compound; symmetry; case; theory; result
Ag3In4Sn; Pm; +2% uniaxial strain along [001]; MACE-MPA-0 (machine-learned potential); "strain energy 0.534 meV per atom; uniaxial tensile stress (negative in compression) 0.366 GPa"
14H-silicon carbide; P3m1; +0.8% biaxial strain in the (0001) plane; GFN1-xTB (tight binding); "strain energy 2.191 meV per atom; mean biaxial stress (tension positive) 3.838 GPa"
wurtzite cadmium selenide; -; +1.6% biaxial strain in the (0001) plane, other dimensions held; PET-MAD-S 1.6 (machine-learned potential); "strain energy 4.884 meV per atom; mean biaxial stress (tension positive) 1.634 GPa"
L11 PtCu; R-3m; +1% biaxial strain in the (0001) plane; EAM (force field); "strain energy 2.577 meV per atom; mean biaxial stress (tension positive) 3.181 GPa"
Ga6N5P; Cm; +1% biaxial strain in the (001) plane; PET-MAD-S 1.6 (machine-learned potential); "strain energy 2.143 meV per atom; mean biaxial stress (tension positive) 2.769 GPa"
Ni-Cu-Sn compound Ni3Cu3Sn2; Pm; -3% uniaxial strain along [001]; MACE-MPA-0 (machine-learned potential); "strain energy 5.958 meV per atom; uniaxial tensile stress (negative in compression) -5.085 GPa"
Al-Fe compound Al3Fe; Pm-3m; -2.4% biaxial strain in the (110) plane; PET-OMAD-S (machine-learned potential); "strain energy 12.35 meV per atom; mean biaxial stress (tension positive) -6.256 GPa"
gamma-aluminum hydride; -; +1% uniaxial strain along [100]; RPBE; "strain energy 0.022 meV per atom; uniaxial tensile stress (negative in compression) 0.762 GPa"